crystal; symmetry; system; functional; remark; result
MgO; Fm-3m; Os on Mg's site, net spin 1 μB at charge +1 and 0 μB at charge 0; r2SCAN + one-dimensional multiphonon theory with HSE06 coupling; "the carrier changes its orbital on the way; from an extrapolated curve; other routes probably dominate; such values missed their lab check badly, and real capture can be far faster"; direct NMP hole capture cross section, 300 K, charge state 0 1.5e-24 cm²
reaction H2* → 2 H* on Ru(0001) precovered with 2.5 MeCp per nm²; -; cell cross-section 1.59 nm^2; harmonic transition-state theory on rev-vdW-DF2; this method missed its lab check on clean surfaces' barriers; "log10 k_b (s⁻¹ per site, unit coverages) at 300 °C 6.2; log10 of the unblocked reaction probability per gas-surface encounter at 300 °C (no blocking by the layer) 0.0"
Al2O3(1-102) (α phase, clean surface); -; etch step CHF3(g) → CHF2 (on 1 Al and 1 O) + F (on 1 Al) (CHF3 breaking its C-F bond), supercell cross-section 1.22 nm²; r2SCAN+rVV10; charges from the smooth valence density; "Bader charge Q_B (reacting Al, TS) 2.52 e; Bader charge Q_B (reacting O, TS) -1.55 e; Bader charge Q_B (reacting C, TS) 1.51 e; Bader charge Q_B (reacting F, TS) -0.79 e"
4H polytype SiC(11-20), adsorbed F coverage 7.5 nm⁻² on the initially clean surface; -; removal of one surface atom as SiF4(g), 1.07 nm^2 surface supercell; HSE06//r2SCAN+rVV10; "not checked against measurements; an upper bound"; lowest removal energy found among the sites, with any ligands supplied by the surface 3.10 eV
bare Ir(111); -; ordered monolayer of the sulfonic acid C6H6O3S (R-SO3H → RSO3* + ½ H2, R = phenyl), 5.24 molecules per nm², 2 per cell; rev-vdW-DF2; this kind of calculation missed its lab check; monolayer thickness (top atom of the uncoated surface to top atom of the molecules, excluding H) 7.2 Å
TaN(100) (cubic, clean, distorted); -; C atom (bonded to F and 2 C) of intact adsorbed hexafluorobutadiene, surface concentration Γ = 0.65 nm⁻²; r2SCAN+rVV10; "the thin slab distorts; the surface is metastable, as it has a lower form; at best metastable, as a reacted form is lower"; "internuclear distance of the carbon-fluorine bond 1.34 Å; length of the shortest carbon–carbon bond 1.37 Å; C-C bond length (max) 1.51 Å; height z (z = 0 at the top heavy atom of the adsorbate-free surface) 2.0 Å"
GaInO4Zn; P2/m, no. 10; complex of indium-site tungsten and zinc-site lithium, Ga and Zn ordered in rows, charge 0, spin 1, on the In site with 6 O at a mean 2.19 Å, about C1 symmetry, nucleus: In with 6 O at 2.15 to 2.25 Å, 3.3 Å from the atom with the most spin; HSE06; "sensitive to the k-mesh; the isotropic part lacks core polarization"; "A_iso(¹¹⁵In) 292 MHz; ¹¹⁵In dipolar hyperfine coupling T (A∥ = A_iso + 2T) 3.09 MHz"
bixbyite In2O3; Ia-3, no. 206; complex of indium-site titanium and oxygen-site nitrogen, charge +1, spin 1/2, on the In site with 6 O at a mean 2.19 Å, about C1 symmetry, nucleus: In with 5 O at 2.09 to 2.20 Å and 1 N at 2.50 Å, 2.5 Å from the atom with the most spin; HSE06; "this charge is never the stable one; the isotropic part lacks core polarization"; "principal ¹¹⁵In hyperfine coupling constant of smallest magnitude -181 MHz; principal ¹¹⁵In hyperfine coupling constant of intermediate magnitude -212 MHz; principal ¹¹⁵In hyperfine coupling constant of largest magnitude -215 MHz"
wurtzite GaN; -; complex of gallium-site zinc and gallium-site tin, charge 0, atom: N with 2 Ga at 1.93 Å, 1 Sn at 2.02 Å and 1 Zn at 2.04 Å, 2.0 Å from the defect; HSE06 ΔSCF on r2SCAN geometries; such values missed their lab check; N 1s BE shift vs. pristine crystal -0.06 eV
zinc-blende GaP; -; complex of the gallium vacancy and phosphorus-site sulfur, charge 0, spin 1, about C3v symmetry, nucleus: Ga with 4 P at 2.36 Å, 4.59 Å from the atom with the most spin, mean of 6 alike; DD-PBE0 on HSE06 geometries; the isotropic part lacks core polarization; "A_iso(⁶⁹Ga) -4.36 MHz; ⁶⁹Ga anisotropic hyperfine parameter b (A∥ = a + 2b) -0.12 MHz"
aqueous oxidation of the Si-P bond of SiH2(OH)-PH2 (a cluster model of phosphorus-doped silicon) by H2O2 with NH3; -; microsolvated by 3 additional waters, 1 M etchant with its components preassociated, oxidation via a stepwise route; DLPNO-CCSD(T)/CBS//B3LYP-D4 plus ωB97M-V/SMD solvation; this method missed its lab check; "Gibbs free energy of activation ΔG‡ at 25 °C for the greatest climb from the reactants or any previously reached minimum 55.8 kJ mol⁻¹; decadic logarithm of the Eyring–Polanyi rate per bond in s⁻¹ at 25 °C with the pre-formed etchant complex at 1 mol dm⁻³ 3.0"
β-Si3N4(0001) with 6.0 NH2 and 6.0 NH per nm²; -; reaction N-H* + Ni(acac)2 → N-Ni(acac)* + Hacac (first ligand exchange), 1.50 nm² cell; HSE06-D3(BJ)//r2SCAN+rVV10; "r2SCAN+rVV10 missed its lab check on barriers; a spin crossing wasn't calculated"; "forward reaction barrier from the adsorbed state 1.86 eV; transition-state energy relative to the separated reactants 0.25 eV; ΔE‡_rev (adsorbed products) 0.45 eV"
a shorted capacitor of polar (Pca21) HfO2 (111) between Ru(0001) electrodes; -; 6 cation planes thick, hcp Ru strained to fit the film, abrupt single-domain model, polarization counted from cubic fluorite, with 1/2 O added for each outermost cation at its top interface, polarized away from the top interface; RPBE on r2SCAN+rVV10 geometries; not checked against measurements; out-of-plane internal field E_int in the film (positive if parallel to the polarization) -2.1 MV/cm
Nb3Al; Pm-3n; free-standing 0.72 nm thick (100) film, 5 atomic layers, both faces Al/Nb-terminated, 300 K, current along the more conductive in-plane <100> axis; PBEsol on rescaled r2SCAN geometries; "not checked against measurements; functionals differ widely on its moments"; "ballistic conductance per unit width at E − E_F = -0.2 eV 7.44 G₀/nm; ballistic conductance per unit width at E − E_F = -0.1 eV 7.26 G₀/nm; ballistic conductance per unit width at E − E_F = +0.1 eV 3.71 G₀/nm; ballistic conductance per unit width at E − E_F = +0.2 eV 3.20 G₀/nm"
RhAl; Pm-3m; Ag on Al's site; RPBE on r2SCAN geometries; not checked against measurements; solution energy of Ag relative to bulk Ag and bulk Al 2.22 eV
cleavage of the Y–O bond by aqueous HF2⁻ in the Y(OH)2(H2O)-OY(OH)2(H2O) cluster model of Y2O3; -; plus 3 explicit H2O, etchant conc. 1 M, route beginning with attachment of the incoming group to the metal; LC-ωPBE-D3(BJ)/SMD//B3LYP-D4; "this method missed its lab check; includes the metal's uptake of water; the metal may hold too few waters; forms with a further bridge, which can be much lower, were left out"; "Gibbs free energy of association of the separated reactants into the reactant complex at 25 °C -68.5 kJ mol⁻¹; first transition-state free energy referenced to the reactants at infinite separation (yttrium–fluorine bond formation, 25 °C) -55.2 kJ mol⁻¹; Gibbs free energy at 25 °C of intermediate Int1 (after the metal binds a new ligand other than water, before bond cleavage) referenced to the infinitely separated reactants -109.5 kJ mol⁻¹; Gibbs free energy of TS2 (Y–F bond formation) relative to the separated reactants at 25 °C -83.8 kJ mol⁻¹; ΔG(separated reactants → Y-O cleavage TS3) at 25 °C -92.5 kJ mol⁻¹"
F adsorbed on clean ZrN(100), coverage 7.2 nm⁻²; -; 0.84 nm^2 surface supercell; r2SCAN+rVV10; -; "mean Bader charge of added F bonded to 1 Zr -0.68 e; mean length of the F-Zr bonds formed by added F with Zr coordination number 1 1.897 Å"
Ti substituting for Cu at the coincidence interface of Al-terminated θ-CuAl2(001) with Ti(0001); -; on the Cu site 2.1 Å from the interface, 1 solute atom per 1.08 nm², 3:15 surface cell match, 15° rotation, Ti strained by 0.1% and -3.6%; r2SCAN; "not checked against measurements; an idealized interface, with no sites tried inside the Ti; the partner has distorted; the host has moments that may be an artifact; the interface was relaxed in a higher electronic state"; solute segregation energy, referenced to a substitutional site in bulk CuAl2 (negative values favour segregation) -0.66 eV
amorphous In-Zn oxide (In:Zn = 1:2); -; In atom (bonded to 5 O at 2.09 to 2.22 Å), defect-free, quenched sample 3; r2SCAN with semicore states; "such values missed their lab check, which had only other elements; a learned potential made the glass"; ¹¹⁵In C_Q 123 MHz
reaction hfac* → CHC(CF3)O* + CF3CO* on Rh(100); -; hfac: hexafluoroacetylacetonate; harmonic transition-state theory on optB88-vdW//rev-vdW-DF2; the same calculation in rev-vdW-DF2 missed its lab check on barriers; "log10(k_f/s⁻¹) at 200 °C 6.7; log10(k_f/s⁻¹) at 300 °C 7.9; log10(k_f/s⁻¹) at 400 °C 8.7; log10 k_b (s⁻¹ per site, unit coverages) at 300 °C 3.0"
AlN(0001), with OH on three in four of the top Al atoms and H2O on the rest; -; "surface O atom (bonded to 2 H and Al; donating 2 H bonds to O; level with the adsorbate-free surface's top heavy atom; O-Al 1.79 Å) beside reacted acetic acid (split into C2H3O2 (on Al) and H (on O)), coverage 1.00 per nm²"; PBEsol ΔSCF on r2SCAN+rVV10 geometries; "its lab check passed, but had no case like this; the slab has an unscreened polarization field; the surface is metastable, as it has a lower form; the slab's own field lowers the top's lines by roughly 0.55 eV against the substrate's; other products may be lower"; O 1s binding energy (referenced to the vacuum level of the adsorbate-free surface, calibrated to one measured line) 537.03 eV
Ruddlesden-Popper Sr5Ti4O13 with 2 Pb for Sr in 2 formula units; -; lowest arrangement found, stress-free, space group P-1; DD-PBE0 on r2SCAN+rVV10 geometries; not checked against measurements; computed bandgap energy 2.79 eV
stibnite Sb2S3; Pnma; Ta on Sb's site, on the 4c site with 5 S neighbours at a mean 2.70 Å; r2SCAN+rVV10; "a lower state may be missing; the spin is unsure"; "N_unpaired (q = +2) 0.0; N_unpaired (q = +1) 1; N_unpaired (q = -1) 1; N_unpaired (q = -2) 2; μ_Ta in the PAW sphere at defect charge state q = +1 0.51 μ_B; μ_Ta in the PAW sphere at defect charge state q = -1 0.51 μ_B"
ferroelectric orthorhombic HfO2; -; complex of hafnium-site titanium and oxygen-site fluorine, charge +2, spin 1/2, on the O site with 3 Hf at a mean 2.10 Å, about C1 symmetry, nucleus: O with 1 Ti at 1.88 Å and 2 Hf at 2.26 to 2.51 Å, 2.23 Å from the atom with the most spin; HSE06; the electron may be partly the host's own; p-projected spin magnetization within the atom's PAW sphere 0.333 electrons
monoclinic (P21/c) ZrO2 with Ga on 6.25% of the cation sites and compensating vacancies on 1.56% of the O sites; -; clamped to the polar phase's (001) plane at +2% biaxial strain, in its own lowest orientation, one quasi-random Zr30Ga2O63 cell; HSE06 on r2SCAN+rVV10 geometries; not checked against measurements; "energy of the highest filled state with respect to the polar Pca2_1 film's, with the anions as the alignment reference 0.04 eV; lowest unoccupied level relative to that of the polar Pca21 film, aligned at the anions 0.27 eV"
HfZrO4; Pc; Al on Zr's site next to Ti on Hf's site, polar orthorhombic phase, Hf and Zr in alternate (001) planes, charge -2, spin 1/2, about C1 symmetry, nucleus: Ti with 6 O at 2.02 to 2.20 Å, part of the defect and with the most spin; DD-PBE0 on HSE06 geometries; "transition-metal guests' couplings missed their lab check; much of the isotropic part may be the PAW potential's error; the orbital term is left out, and may be large"; A_iso(⁴⁷Ti) 41.2 MHz
gas-phase reaction (MeCp)Rh(1,3-chd) + N2H4 → Rh(NH2NH)(1,3-chd) + MeCpH; -; MeCpH: 1-methylcyclopentadiene, chd: 1,3-cyclohexadiene; PBE0-D3(BJ)//ωB97X-D3(BJ); "the same calculation in ωB97M-V missed its lab check on activation energies; the saddle lies below the separated products"; H(TS) − H(separated reactants) at 298 K on the singlet (S = 0) surface 136.1 kJ mol⁻¹
aqueous [Ru(C4H3O6)(OH)(H2O)2]; -; "octahedral, triplet, ligand bound by 1 alcohol O and 2 carboxyl O, protonated at alcohol O; ligand, in any protonation state: L-tartrate"; B3LYP-D4/C-PCM with 12 explicit outer waters; -; "average of the Ru–O(alcohol) bond lengths 1.919 Å; average bond distance between Ru and the carboxyl O of the ligand 2.014 Å; mean Ru–O(hydroxo) distance 1.902 Å; average Ru–OH₂ bond length 2.083 Å; number of H-bonds donated to outer-shell waters 5; number of H-bonds accepted from outer-shell waters 6"
aqueous oxidation of the Si-Si bond of SiH(OSiH3)(SiH3)-SiH3 (a cluster model of silicon's native oxide) by H2O2 with F⁻; -; microsolvated by 3 additional waters, 1 M etchant with its components preassociated, oxidation via a stepwise route; LC-ωPBE-D3(BJ)/SMD//B3LYP-D4; this method missed its lab check; "Gibbs free energy of activation ΔG‡ at 25 °C for the greatest climb from the reactants or any previously reached minimum 100.0 kJ mol⁻¹; decadic logarithm of the Eyring–Polanyi rate per bond in s⁻¹ at 25 °C with the pre-formed etchant complex at 1 mol dm⁻³ -4.7"
interstitial O in a non-crystalline In-Ga-Zn mixed oxide (In:Ga:Zn = 1:1:2 by moles of metal); -; charge -2, as an oxide ion, with O bonded to Ga at 1.96 Å, Ga at 1.97 Å, Zn at 2.01 Å, Zn at 2.23 Å; r2SCAN; a learned potential made the glass; "highest harmonic vibrational frequency of the defect atoms (host fixed) 552 1/cm; Bader charge of that O -1.33 e"
reaction SiH3Cl* → SiH2Cl* + H* on Ni/Si-terminated NiSi(111) with 1.9 dmap (1-dimethylamino-2-propoxide) per nm² preadsorbed; -; 1.54 nm² cell, dmap: 1-dimethylamino-2-propoxide; harmonic transition-state theory on RPBE//rev-vdW-DF2; "the layer rearranges into a lower form than its reference; the layer has a lower arrangement that the search missed"; log10 k_b (s⁻¹ per site, unit coverages) at 300 °C 1.6
clean Ge(001)-(2×1) apart from the reaction site; -; "reaction AlCl2* → AlCl* + Cl* (decomposition of an adsorbed fragment; the group's Cl moves to a surface Ge atom that is bonded to its site, and its Al atom bonds to a surface Ge atom that is two bonds from its site) at neighbouring atoms of two dimers in one row (Ge-AlCl2 and Ge-Cl), periodic surface cell, 2.56 nm²"; HSE06-D3(BJ)//r2SCAN+rVV10; "not checked against measurements; a state with two lone dangling bonds may have a lower, spin-polarized form; the surface rearranged as it relaxed"; reaction energy, E(products) − E(reactants) 0.97 eV